BeZnTe2 (space group Pmn21), negative charge carriers (e⁻) / HSE06 with spin–orbit coupling / thermoelectric power at 600 K and a carrier density of 1e+18 cm⁻³: -561 μV/K / thermoelectric power at 600 K and a carrier density of 1e+19 cm⁻³: -367 μV/K / thermoelectric power at 600 K and a carrier density of 1e+20 cm⁻³: -198 μV/K / thermoelectric power at 600 K and a carrier density of 1e+21 cm⁻³: -91 μV/K
Au2CaF12 (space group P-4m2), hole-type charge carriers / r2SCAN with spin–orbit coupling / thermoelectric power at 600 K and a carrier density of 1e+18 cm⁻³: 782 μV/K / thermoelectric power at 600 K and a carrier density of 1e+19 cm⁻³: 584 μV/K / thermoelectric power at 600 K and a carrier density of 1e+20 cm⁻³: 386 μV/K / thermoelectric power at 600 K and a carrier density of 1e+21 cm⁻³: 191 μV/K
GaSrSbO5 (space group C2/c), negative charge carriers (e⁻) / HSE06 with spin–orbit coupling / thermoelectric power at 600 K and a carrier density of 1e+18 cm⁻³: -447 μV/K / thermoelectric power at 600 K and a carrier density of 1e+19 cm⁻³: -254 μV/K / thermoelectric power at 600 K and a carrier density of 1e+20 cm⁻³: -93 μV/K
Ba3Te2O9 (space group P63/mmc), hole-type charge carriers / r2SCAN with spin–orbit coupling / thermoelectric power at 600 K and a carrier density of 1e+18 cm⁻³: 756 μV/K / thermoelectric power at 600 K and a carrier density of 1e+19 cm⁻³: 558 μV/K / thermoelectric power at 600 K and a carrier density of 1e+20 cm⁻³: 361 μV/K / thermoelectric power at 600 K and a carrier density of 1e+21 cm⁻³: 172 μV/K
Pt3DyB (space group P4mm), hole-type charge carriers / HSE06 / thermoelectric power at 600 K and a carrier density of 1e+18 cm⁻³: 3 μV/K / thermoelectric power at 600 K and a carrier density of 1e+19 cm⁻³: 3 μV/K / thermoelectric power at 600 K and a carrier density of 1e+20 cm⁻³: 3 μV/K / thermoelectric power at 600 K and a carrier density of 1e+21 cm⁻³: 4 μV/K
DyCsS2 (space group P63/mmc), hole-type charge carriers / r2SCAN with spin–orbit coupling / thermoelectric power at 600 K and a carrier density of 1e+18 cm⁻³: 680 μV/K / thermoelectric power at 600 K and a carrier density of 1e+19 cm⁻³: 482 μV/K / thermoelectric power at 600 K and a carrier density of 1e+20 cm⁻³: 288 μV/K / thermoelectric power at 600 K and a carrier density of 1e+21 cm⁻³: 128 μV/K
MoNa3O3F3 (space group R3), hole-type charge carriers / HSE06 with spin–orbit coupling (remark: The holes are so heavy that they may hop rather than move in bands, which the calculation assumes) / thermoelectric power at 600 K and a carrier density of 1e+18 cm⁻³: 850 μV/K / thermoelectric power at 600 K and a carrier density of 1e+19 cm⁻³: 651 μV/K / thermoelectric power at 600 K and a carrier density of 1e+20 cm⁻³: 452 μV/K / thermoelectric power at 600 K and a carrier density of 1e+21 cm⁻³: 252 μV/K
MgV2O6 (space group C2/c), electrons / HSE06 with spin–orbit coupling (remark: The electrons are so heavy that they may hop rather than move in bands, which the calculation assumes) / thermoelectric power at 600 K and a carrier density of 1e+18 cm⁻³: -825 μV/K / thermoelectric power at 600 K and a carrier density of 1e+19 cm⁻³: -627 μV/K / thermoelectric power at 600 K and a carrier density of 1e+20 cm⁻³: -428 μV/K / thermoelectric power at 600 K and a carrier density of 1e+21 cm⁻³: -230 μV/K
YK2F5 (space group Pnma), negative charge carriers (e⁻) / HSE06 with spin–orbit coupling / thermoelectric power at 600 K and a carrier density of 1e+18 cm⁻³: -503 μV/K / thermoelectric power at 600 K and a carrier density of 1e+19 cm⁻³: -307 μV/K / thermoelectric power at 600 K and a carrier density of 1e+20 cm⁻³: -132 μV/K
WTiCaO6 (space group P-31c), negative charge carriers (e⁻) / r2SCAN with spin–orbit coupling (remark: The electrons are so heavy that they may hop rather than move in bands, which the calculation assumes) / thermoelectric power at 600 K and a carrier density of 1e+18 cm⁻³: -902 μV/K / thermoelectric power at 600 K and a carrier density of 1e+19 cm⁻³: -704 μV/K / thermoelectric power at 600 K and a carrier density of 1e+20 cm⁻³: -506 μV/K / thermoelectric power at 600 K and a carrier density of 1e+21 cm⁻³: -308 μV/K
Sn2Sb2Te4S (space group P-3m1), hole-type charge carriers / r2SCAN with spin–orbit coupling (remark: The undoped crystal's own electrons and holes change the coefficient by 10 μV/K or more up to 10¹⁸ per cm³ at 300 K, up to 10¹⁹ at 600 K and up to 10²⁰ at 900 K, and the second set's often at heavier doping and lower temperature too. Those values hang on the gap, and on giving electrons and holes the same relaxation time. r2SCAN usually makes a gap too narrow. HSE06 gives these bands a gap of 0.11 eV) / thermoelectric power at 600 K and a carrier density of 1e+18 cm⁻³: 94 μV/K / thermoelectric power at 600 K and a carrier density of 1e+19 cm⁻³: 246 μV/K / thermoelectric power at 600 K and a carrier density of 1e+20 cm⁻³: 187 μV/K / thermoelectric power at 600 K and a carrier density of 1e+21 cm⁻³: 67 μV/K
CuLaCaSe2S (space group Cmcm), negative charge carriers (e⁻) / HSE06 with spin–orbit coupling / thermoelectric power at 600 K and a carrier density of 1e+18 cm⁻³: -542 μV/K / thermoelectric power at 600 K and a carrier density of 1e+19 cm⁻³: -345 μV/K / thermoelectric power at 600 K and a carrier density of 1e+20 cm⁻³: -160 μV/K / thermoelectric power at 600 K and a carrier density of 1e+21 cm⁻³: -46 μV/K
Li2O (space group P42/mnm), hole-type charge carriers / r2SCAN with spin–orbit coupling / thermoelectric power at 600 K and a carrier density of 1e+18 cm⁻³: 711 μV/K / thermoelectric power at 600 K and a carrier density of 1e+19 cm⁻³: 513 μV/K / thermoelectric power at 600 K and a carrier density of 1e+20 cm⁻³: 318 μV/K / thermoelectric power at 600 K and a carrier density of 1e+21 cm⁻³: 144 μV/K
TlC6OF5 (space group P-1), hole-type charge carriers / HSE06 with spin–orbit coupling (remark: The holes are so heavy that they may hop rather than move in bands, which the calculation assumes) / thermoelectric power at 600 K and a carrier density of 1e+18 cm⁻³: 727 μV/K / thermoelectric power at 600 K and a carrier density of 1e+19 cm⁻³: 529 μV/K / thermoelectric power at 600 K and a carrier density of 1e+20 cm⁻³: 331 μV/K / thermoelectric power at 600 K and a carrier density of 1e+21 cm⁻³: 134 μV/K
AlCuTeS (space group Cc), negative charge carriers (e⁻) / HSE06 with spin–orbit coupling / thermoelectric power at 600 K and a carrier density of 1e+18 cm⁻³: -572 μV/K / thermoelectric power at 600 K and a carrier density of 1e+19 cm⁻³: -377 μV/K / thermoelectric power at 600 K and a carrier density of 1e+20 cm⁻³: -197 μV/K / thermoelectric power at 600 K and a carrier density of 1e+21 cm⁻³: -69 μV/K
SiAsS3 (space group C2/m), hole-type charge carriers / r2SCAN with spin–orbit coupling / thermoelectric power at 600 K and a carrier density of 1e+18 cm⁻³: 697 μV/K / thermoelectric power at 600 K and a carrier density of 1e+19 cm⁻³: 499 μV/K / thermoelectric power at 600 K and a carrier density of 1e+20 cm⁻³: 302 μV/K / thermoelectric power at 600 K and a carrier density of 1e+21 cm⁻³: 115 μV/K